DFT results

[PBEsol ΔSCF on r²SCAN+rVV10 geometries] hydroxyl-covered monoclinic HfO2(-111) with OH densities of 2.3 nm⁻² (terminal) and 2.3 nm⁻² (bridging), Hf atom (in C8H18HfO2; bonded to 2 O, and to 3 O of the surface) of the adsorbed product of the step O-H* + O-Hf(OtBu)3* → (O)2Hf(OtBu)2* + tBuOH (earlier: Hf(OtBu)4 binds at O-H and loses OtBu as tBuOH), surface concentration Γ = 0.76 nm⁻² (remark: its lab check passed, but had no case like this; the product may have lower forms; less sure for a transition metal in a compound): core-level Hf 4f7/2 binding-energy shift (relative to the substrate's own line) = -0.31 eV